Computed values

## (100) Ta2NbGa2 surface [P4/mbm], film 10.3 angstroms in thickness
HSE06 results
theoretical band gap: 0.00 eV

## GeSi5 [R3], neutral Si-on-Ge antisite (site 1 of 2), 48-atom cell, Si-rich
MACE-MPA-0 (machine-learned potential) results
formation energy: -0.02 eV

## Ge3AsP2 [C2/m], atomically thin sheet, 2 ML
rVV10 results
electron affinity: 4.29 eV

## (11-20) MgHg3Te4 surface [R3m], film 4.6 angstroms in thickness
PBEsol+D3(BJ) results
remark: doubtful: it includes the strain energy of another functional's geometry
surface energy: 0.47 J/m²

## MgPt6Bi [P4/mmm], neutral Mg vacancy (VMg), 32-atom cell, μ_i = μ_i(pure element)
HSE06 results
remark: doubtful: it includes the strain energy of another functional's geometry
formation energy: 3.78 eV

## (11-20) SrMg2F6 surface [P-31m], film 10.5 angstroms in thickness
PBEsol results
ionization potential: 8.34 eV

## (100) YAgSe2 surface [P-421m], film 9.9 angstroms in thickness
TASK results
theoretical smallest direct gap: 2.473 eV

## KNaCu2Te2 [P-3m1]
r2SCAN results
lattice constant a: 4.415 Å
lattice constant c: 9.287 Å

## NaHCN2 [Pbcm], neutral N vacancy (VN) (3-fold site), 40 atoms/cell
r2SCAN+rVV10 results
net spin moment of the cell: 1 μB
largest spin moment on one atom: 0.187 μB

## (11-20) BaPtZn surface [P-6m2], film 13.2 angstroms in thickness
HISS results
remark: doubtful
density of states within about 0.2 eV of the Fermi level: 0.323 states/eV per atom

## (001) Fe3Pt4Ni2 surface [C2/m], film 7.6 angstroms in thickness
r2SCAN+rVV10 results
remark: doubtful: it includes the strain energy of another functional's geometry
surface energy: 2.48 J/m²

## ilmenite-type zinc metagermanate, substitutional Se impurity at the Ge site (SeGe), 1-in-8 replacement
RS-DDH results
theoretical widest gap near the Fermi level: 3.858 eV
theoretical gap between filled and empty levels: 3.858 eV

## Cd3Zn3SSe5 [P1]
HSE06 results
lattice constant a: 4.140 Å
lattice constant b: 6.783 Å
lattice constant c: 11.05 Å

## (001) SnTe3 surface [P4/nmm], film 12.9 angstroms in thickness
PBEsol results
mean distance to the nearest neighbour: 3.080 Å
distance between the film's outermost nuclei: 9.583 Å
shortest distance between two atoms: 3.060 Å

## strontium copper oxychloride (Sr2CuO2Cl2) [I4/mmm], substitutional Te impurity at the Cl site (TeCl), 1-in-10 replacement
BEEF-vdW results
remark: doubtful
density of states within about 0.4 eV of the Fermi level: 0.214 states/eV per atom

## ScZnIn2, (001)-cut slab, t_film ≈ 7 Å, surface ∥ parent {0001}_hex, Hg replacing the outermost In
optB88-vdW results
work function: 4.16 eV

## TaMoAs2 [P-3m1]
r2SCAN results
lattice constant a: 3.360 Å
lattice constant c: 6.841 Å

## Ca6YSe8 [I4/mmm], substitutional Hf impurity at the Ca site (HfCa), 1-in-12 replacement
r2SCAN+SOC results
remark: doubtful: it includes the strain energy of another functional's geometry
substitution energy: -0.96 eV

## Tl3TaS4 [I-43m], substitutional Hg impurity at the Tl site (HgTl), 1-in-12 replacement
PET-OMat-S (machine-learned potential) results
substitution energy: 1.12 eV

## (100) Fe8Pt surface [I4/mmm], film 17.1 angstroms in thickness
r2SCAN results
work function: 3.81 eV

## Ti6V6MnCu2 [Fmmm]
r2SCAN results
density of states within about 0.4 eV of the Fermi level: 1.154 states/eV per atom
energy of mixing from Ti2V2Mn and Ti2V2Cu in the I4/mmm structure: 3.547 meV/atom

## Ag4Hg2Sn2Se3S5 [P1]
r2SCAN results
formation energy: -0.30 eV per atom

## HfScMn4Al8 [P4/mmm]
HSE06 results
remark: doubtful: it includes the strain energy of another functional's geometry
formation energy: -0.16 eV per atom

## HfTiSSe3 [P3m1], Sb substituting for Se (site 6 of 6), 1 in 18
HSE06+D3(BJ) results
density of states within about 0.4 eV of the Fermi level: 0.196 states/eV per atom